Simulation summary

## BiMnGeO5 (space group C2/c), (100) facet, O-terminated, with O and BiMnGeO beneath
r2SCAN+U results
local magnetic moment of the topmost Mn atoms: 3.34 Bohr magnetons

## Ce4Tm11S22 (space group C2/m), (001) surface, ending in S over S
DFT (r2SCAN) results
remark: 4f moments left out
local magnetic moment of the topmost Ce atoms: 1.15 Bohr magnetons

## MnFeAl2 (space group I4/mmm), (001) facet, terminated by a half layer of Al, with MnFe beneath
DFT (r2SCAN) results
local magnetic moment of the topmost Fe atoms: 2.51 Bohr magnetons
local magnetic moment of the topmost Mn atoms: 3.52 Bohr magnetons

## MnGa3 (space group P4_2/mnm), (001) facet, terminated by a half layer of Ga, with a half layer of Ga and MnGa beneath
DFT (r2SCAN) results
local magnetic moment of the topmost Mn atoms: 3.41 Bohr magnetons

## TiWO4 (space group Cmmm), (111) surface, ending in 2 O over TiW
r2SCAN+U results
local magnetic moment of the topmost W atoms: 0.67 Bohr magnetons

## Ti4NbBi4 (space group I4/m), (110) facet, Bi-terminated, with Ti beneath
DFT (r2SCAN) results
local magnetic moment of the topmost Ti atoms: 0.20 Bohr magnetons

## MnAu2 (space group I4/mmm), (001) facet, Au-terminated, with Mn beneath
DFT (r2SCAN) results
local magnetic moment of the topmost Mn atoms: 4.27 Bohr magnetons

## MgMnSe2 (space group P-4m2), (112) facet, MgMnSe2-terminated, with MgMnSe2 beneath
r2SCAN+rVV10 results
local magnetic moment of the topmost Mn atoms: 4.24 Bohr magnetons

## Ba2CaReO6 (space group P-1), (111) surface, ending in half a plane of Ca over Ba
DFT (r2SCAN) results
local magnetic moment of the topmost Re atoms: 0.35 Bohr magnetons

## FeTe2 (iron ditelluride) (space group Pa-3), (110) facet, terminated by a half layer of Te, with FeTe and Te beneath
DFT (r2SCAN) results
local magnetic moment of the topmost Fe atoms: 3.29 Bohr magnetons

## LiNbO3-type nickel(II) titanate, (11-20) facet, O-terminated, with O and O beneath
r2SCAN+U results
local magnetic moment of the topmost Ni atoms: 1.64 Bohr magnetons

## ZnInVF6 (space group C2), (100) facet, terminated by a half layer of F, with a half layer of F and F beneath
r2SCAN+U results
local magnetic moment of the topmost V atoms: 1.49 Bohr magnetons

## CaFePN (space group P4/nmm), (101) surface, ending in Ca over Fe
DFT (r2SCAN) results
local magnetic moment of the topmost Fe atoms: 2.09 Bohr magnetons

## Co2Si (dicobalt silicide) (space group Pnma), (001) facet, Co-terminated, with Si beneath
DFT (r2SCAN) results
local magnetic moment of the topmost Co atoms: 1.60 Bohr magnetons

## SrCu2O3 (space group Cmmm), (110) facet, terminated by a half layer of Sr, with O beneath
DFT (r2SCAN) results
local magnetic moment of the topmost Cu atoms: 0.35 Bohr magnetons

## Bi2CoMnO6 (space group C2/c), (111) facet, terminated by O (out of Bi2O2), with Bi2O (out of Bi2O2) and O beneath
r2SCAN+U results
local magnetic moment of the topmost Co atoms: 2.55 Bohr magnetons
local magnetic moment of the topmost Mn atoms: 2.69 Bohr magnetons

## CrNbO4 (chromium niobate) (space group C2/m), (110) facet, O-terminated, with O and Cr beneath
r2SCAN+U results
local magnetic moment of the topmost Cr atoms: 2.38 Bohr magnetons

## Ca3Cu2O5 (space group Immm), (110) facet, terminated by a half layer of O, with Ca3Cu2O3 beneath
DFT (r2SCAN) results
local magnetic moment of the topmost Cu atoms: 0.35 Bohr magnetons

## MnSn3 (space group Cmce), (100) facet, terminated by 2 Sn, with Mn beneath
DFT (r2SCAN) results
local magnetic moment of the topmost Mn atoms: 3.76 Bohr magnetons

## NiPtF6 (space group R-3), (0001) facet, terminated by a half layer of Ni, with 3 F beneath
r2SCAN+U results
local magnetic moment of the topmost Ni atoms: 1.73 Bohr magnetons

## CsCl-type GdCu, (110) facet, GdCu-terminated, with GdCu beneath
DFT (r2SCAN) results
local magnetic moment of the topmost Gd atoms: 7.23 Bohr magnetons

## CaCo2Ge2 (space group I4/mmm), (001) facet, terminated by a half layer of Ca, with Ge beneath
DFT (r2SCAN) results
local magnetic moment of the topmost Co atoms: 0.75 Bohr magnetons

## CoPd8 (space group I4/mmm), (110) surface, ending in 3 Pd over CoPd2
DFT (r2SCAN) results
local magnetic moment of the topmost Pd atoms: 0.25 Bohr magnetons
local magnetic moment of the topmost Co atoms: 2.40 Bohr magnetons

## AgMoF6 (space group P-1), (010) surface, ending in F over 2 F
r2SCAN+U results
local magnetic moment of the topmost Mo atoms: 0.51 Bohr magnetons

## double perovskite Ca2CoTeO6, (010) facet, O-terminated, with O beneath
r2SCAN+U results
local magnetic moment of the topmost Co atoms: 2.47 Bohr magnetons

## RuP3O9 (space group P-1), (01-1) facet, O-terminated, with P beneath
DFT (r2SCAN) results
local magnetic moment of the topmost Ru atoms: 1.04 Bohr magnetons

## C1b MnPtSb, (110) facet, MnPtSb-terminated, with MnPtSb beneath
DFT (r2SCAN) results
local magnetic moment of the topmost Mn atoms: 4.22 Bohr magnetons

## C15 LuFe2, (111) facet, terminated by a half layer of Fe, with Lu beneath
DFT (r2SCAN) results
local magnetic moment of the topmost Fe atoms: 2.70 Bohr magnetons
local magnetic moment of the topmost Lu atoms: 0.28 Bohr magnetons

## cubic Laves phase ScFe2, (111) facet, terminated by a half layer of Fe, with Sc beneath
DFT (r2SCAN) results
local magnetic moment of the topmost Fe atoms: 2.81 Bohr magnetons
local magnetic moment of the topmost Sc atoms: 0.59 Bohr magnetons

## CuV4O11 (space group Cm), (010) facet, CuV4O11-terminated, with CuV4O11 beneath
DFT (r2SCAN) results
local magnetic moment of the topmost Cu atoms: 0.60 Bohr magnetons

## NaCl-type rhodium monohydride, (110) facet, terminated by a half layer of RhH, with RhH beneath
DFT (r2SCAN) results
local magnetic moment of the topmost Rh atoms: 0.52 Bohr magnetons

## CuTi2S4 (space group R-3m), (0001) surface, ending in half a plane of Ti over Cu and 3 S
DFT (r2SCAN) results
local magnetic moment of the topmost Ti atoms: 0.71 Bohr magnetons